First-principles data

At the r²SCAN level, Y2Au3Al6 intermetallic [P-62m] shows an electronic density of states N(EF) with SO coupling of 0.47 per eV per atom. According to r²SCAN, NaSbTeO6 [P-31c] has an electron effective mass mn* (density of states) of 0.47 mₑ, a NC (300 K) of 8e+18 per cm³, an energy of the next conduction band above the lowest one of 0.62 eV, a hole effective mass mp* of 5.5 mₑ, a m*_DOS,h of 8.1 mₑ and an effective valence band density of states (300 K) of 5.8e+20 per cm³. According to r2SCAN+rVV10, NaCmCl4 [P-1] has a total magnetic moment of 0.00 μB per formula unit. According to r²SCAN, Sr2MgCrN4 [Pmmn] has a Vzz(Sr) of 10.1 ×10²¹ V/m², a η of the EFG at Sr of 0.54, a magnitude of the Sr quadrupole coupling constant of 74.8 MHz, a highest nuclear quadrupole resonance frequency of strontium of 12.2 MHz, a Vzz(Mg) of -1.18 ×10²¹ V/m² and a η of the EFG at Mg of 0.17. At the r²SCAN level, 6H-perovskite Ru2YbBa3O9 shows a σ_abs/V for a small spherical nanoparticle in water at λ = 400–700 nm of 7.6 μm²/μm³ and a σ_abs/V for a small spherical nanoparticle in water at λ = 700–1350 nm of 4.2 μm²/μm³. At the r²SCAN level, Ba6AgAu2N (barium silver gold nitride) [R3] shows an electronic density of states N(EF) with SO coupling of 0.72 per eV per atom. According to r2SCAN+rVV10, KAgSc2Br8 [P2/m] has a formation energy relative to the convex hull of 73 meV atom⁻¹, an E_coh per atom of 3.67 eV per atom and a density of 4.05 g/cm^3. According to r2SCAN+rVV10 shifted to the HSE06 gap, PbCl6F2 [P-1] has a refractive index at 589 nm for light polarized at 23° to a of 1.68, a refractive index at 589 nm approximately along c* of 2.15 and an index of refraction at 46° to the b-axis for a wavelength of 589 nm of 2.21. According to r²SCAN, Na4Ce3SnS8 (sodium cerium tin sulfide) [R-3m] has an average Bader charge of Na of 0.87 e, an average Bader charge of Ce of 1.93 e, an average Bader charge of Sn of 1.10 e and an average Bader charge of S of -1.29 e. According to r²SCAN, ScMgRh intermetallic [Pnma] has a number of electrons in occupied 3d states per Sc atom of 1.8, an EF-referenced center of mass of the occupied Sc 3d partial DOS of -2.14 eV, a number of electrons in occupied 4d states per Rh atom of 8.7 and an EF-referenced center of mass of the occupied Rh 4d partial DOS of -2.53 eV. According to r2SCAN+U, La2MnTiO6 (lanthanum manganese titanium oxide) [P2_1/c] has a spacing between the uppermost valence band and the next one of like spin of 0.00 eV. At the r²SCAN level, Y2Ni3AuSn4 intermetallic [P-4m2] shows a ħω_p (intraband, unscreened) of 4.84 eV, a lowest bare plasma energy over all polarisations of 4.50 eV, a lowest plasmon frequency of 14.41 eV, a solar absorptivity of the opaque material of 44 %, a visible light transmission (VLT) through a 10 nm film of 31 % and a width of the hyperbolic frequency range of 0.00 eV. At the r²SCAN level, Zr3Cu4Sn4 [I-42m] shows a Vzz(Cu) of 0.66 ×10²¹ V/m², a η of the EFG at Cu of 0.86, a magnitude of the Cu quadrupole coupling constant of 3.49 MHz and a highest nuclear quadrupole resonance frequency of copper of 1.95 MHz. According to r2SCAN+rVV10, Ba12Pt5In intermetallic [C2/m] has a Ba 5d projected DOS at the Fermi level (states/eV per Ba atom) of 0.49, a Pt 5d projected DOS at the Fermi level (states/eV per Pt atom) of 0.046, an In 5s projected DOS at the Fermi level (states/eV per In atom) of 0.028 and an In 5p projected DOS at the Fermi level (states/eV per In atom) of 1.09. According to r2SCAN+U, MnCmO4 [I4_1/amd] has a me* in the ab plane of 6.9 mₑ and a conduction-band effective mass along c of 2.3 mₑ. According to r2SCAN+rVV10, Ag2MgGeSe4 [I-4] has a bulk modulus divided by modulus of rigidity of 4.37, a longitudinal elastic wave velocity (vl) of 3.66 km/s, a vt of 1.53 km/s, a Debye sound velocity vD of 1.73 km/s, a Debye temperature θD of 176 K and a theoretical minimum κL of 0.43 W/m·K. According to r²SCAN, YNbRh2Sb2 [Pmn21] has a C11 of 218 GPa, a C12 of 87.8 GPa, a C13 of 91.3 GPa, a C22 of 201 GPa, a C23 of 86.1 GPa and a C33 of 217 GPa. At the r2SCAN+rVV10 level, C11H12Cl2N2S2 [Fdd2] shows a splitting of the top two valence bands of 0.00 eV. At the r²SCAN level, FeAgSn4 intermetallic [I4/mcm] shows an average volume per atom of 21.7 A^3/atom. According to r²SCAN, VAg5S4Br2 [Amm2] has an average volume per atom of 22.6 A^3/atom. At the r²SCAN level, Al2Cu2Pd2HfMg [P-4m2] shows a ħω_p (intraband, unscreened) of 4.73 eV, a lowest bare plasma energy over all polarisations of 4.45 eV, a lowest plasmon frequency of 14.73 eV, a −ε1/ε2 at 633 nm of 0.31, a solar absorptivity of the opaque material of 41 % and a visible light transmission (VLT) through a 10 nm film of 33 %. According to r²SCAN, Ba2Pb(AsO4)2 [R-3m] has a me* in the ab plane of 1.0 mₑ and a conduction-band effective mass along c of 0.86 mₑ. At the r2SCAN+U level, Na4Ce2Cl9 [P-3c1] shows a number of electrons in occupied 5d states per Ce atom of 1.2, a normalized first moment of the occupied Ce 5d projected density of states about the VBM of -5.36 eV, a number of electrons in occupied 4f states per Ce atom of 1.4, a normalized first moment of the occupied Ce 4f projected density of states about the VBM of -0.91 eV, a number of electrons in occupied 3p states per Cl atom of 5.6 and a normalized first moment of the occupied Cl 3p projected density of states about the VBM of -5.35 eV. According to r²SCAN, SrMg2RhGa intermetallic [P4/mmm] has an interband imaginary permittivity ε″ at 3 eV of 13 and an interband imaginary permittivity ε″ at 5 eV of 4.6.